monoclinic CaAg₃In₂ [C2/m, monoclinic]; r²SCAN; modulus of rigidity (G) 21.1 GPa; Young's modulus of elasticity 57.0 GPa; Poisson's ratio 0.35; mass per unit volume 7.47 g/cm3; bulk modulus of elasticity 64.3 GPa; universal elastic anisotropy index 1.4
hexagonal Y₃RuIn₅ [P-62m, hexagonal]; r²SCAN; modulus of rigidity (G) 42.3 GPa; Young's modulus of elasticity 107 GPa; Poisson's ratio 0.26; mass per unit volume 7.22 g/cm3; bulk modulus of elasticity 74.2 GPa; universal elastic anisotropy index 0.23
rhombohedral Zr₂Rh₃Sn₂ [R3m, rhombohedral]; r²SCAN; modulus of rigidity (G) 52.1 GPa; Young's modulus of elasticity 141 GPa; Poisson's ratio 0.36; mass per unit volume 9.25 g/cm3; bulk modulus of elasticity 162 GPa; universal elastic anisotropy index 0.68
tetragonal V₅MoSi₂ [P-4m2, tetragonal]; r²SCAN; modulus of rigidity (G) 101 GPa; Young's modulus of elasticity 262 GPa; Poisson's ratio 0.30; mass per unit volume 6.46 g/cm3; bulk modulus of elasticity 218 GPa; universal elastic anisotropy index 0.02
KMgH9C2O10 [P-1]; r²SCAN; modulus of rigidity (G) 18.6 GPa; Young's modulus of elasticity 47.8 GPa; Poisson's ratio 0.28; mass per unit volume 2.04 g/cm3; bulk modulus of elasticity 30.3 GPa; universal elastic anisotropy index 1.9
rhombohedral Nb₂GaC (niobium gallium carbide) [R-3m, rhombohedral]; r²SCAN; modulus of rigidity (G) 77.3 GPa; Young's modulus of elasticity 202 GPa; Poisson's ratio 0.31; mass per unit volume 7.61 g/cm3; bulk modulus of elasticity 176 GPa; universal elastic anisotropy index 0.61; vs experiment: Nb2GaC (P63/mmc): density 7.73 g/cm³ (theoretical density from lattice parameters)
Ba4Zn2In [R-3m]; r²SCAN; modulus of rigidity (G) 10.0 GPa; Young's modulus of elasticity 25.0 GPa; Poisson's ratio 0.24; mass per unit volume 4.64 g/cm3; bulk modulus of elasticity 16.1 GPa; universal elastic anisotropy index 0.15
Ta14NbAl [Cmmm]; r²SCAN; modulus of rigidity (G) 58.4 GPa; Young's modulus of elasticity 159 GPa; Poisson's ratio 0.36; mass per unit volume 15.4 g/cm3; bulk modulus of elasticity 195 GPa; universal elastic anisotropy index 0.28
monoclinic Ag₂Au₂Ga₃ [C2/m, monoclinic]; r²SCAN; modulus of rigidity (G) 20.9 GPa; Young's modulus of elasticity 57.8 GPa; Poisson's ratio 0.39; mass per unit volume 10.6 g/cm3; bulk modulus of elasticity 77.9 GPa; universal elastic anisotropy index 1.7
rhombohedral Mo₂ZnC [R3m, rhombohedral]; r²SCAN; modulus of rigidity (G) 109 GPa; Young's modulus of elasticity 275 GPa; Poisson's ratio 0.27; mass per unit volume 8.54 g/cm3; bulk modulus of elasticity 194 GPa; universal elastic anisotropy index 0.41
hexagonal La₂YCu₆ [P6/mmm, hexagonal]; r²SCAN; modulus of rigidity (G) 19.2 GPa; Young's modulus of elasticity 53.1 GPa; Poisson's ratio 0.38; mass per unit volume 6.98 g/cm3; bulk modulus of elasticity 73.2 GPa; universal elastic anisotropy index 0.28
rhombohedral Ni₂Fe₃Nb(PO₄)₆ [R3, rhombohedral]; r²SCAN+U; modulus of rigidity (G) 59.0 GPa; Young's modulus of elasticity 155 GPa; Poisson's ratio 0.32; mass per unit volume 3.61 g/cm3; bulk modulus of elasticity 139 GPa; universal elastic anisotropy index 0.13